Computed values

When substitutional tin paired with substitutional indium in Si (silicon) (charge 0, spin 1/2, about C3v symmetry, nucleus: Si with 4 Si at 2.35 to 2.36 Å, 5.86 Å from the atom with the most spin, mean of 3 alike) is calculated with r2SCAN on HSE06 geometries (remark: the isotropic part lacks core polarization), the isotropic ²⁹Si hyperfine coupling a is -7.91 MHz and the axial ²⁹Si hyperfine coupling b (A∥ = a + 2b) is -2.08 MHz.